{"compound": "orthorhombic GdYAu", "space_group": "Pnma", "method": "DFT-r2SCAN", "volume [Å3/atom]": 27}
{"compound": "hexagonal Y3CuSnS7", "space_group": "P63", "method": "r2SCANh", "volume [Å3/atom]": 21}